Crystal & Symmetry & Functional & Mean force-constant self-term for Ba [N/m] & Mean force-constant self-term for Sr [N/m] & Mean force-constant self-term for Mg [N/m] & Mean force-constant self-term for Si [N/m] & Mean force-constant self-term for O [N/m] \\
\hline
Ba3SrMg2Si4O14 & Cm, #8 & DFT-r2SCAN & 114 & 105 & 210 & 736 & 283 \\